Calculated properties

crystal  system  method  remark  maximum total ionisation cross section by electron impact [Å²]
gaseous SbH2I  name: dihydridoiodoantimony  binary-encounter-Bethe (BEB) theory on Hartree-Fock orbitals with an ωB97M-V threshold  this method missed its lab check  11.0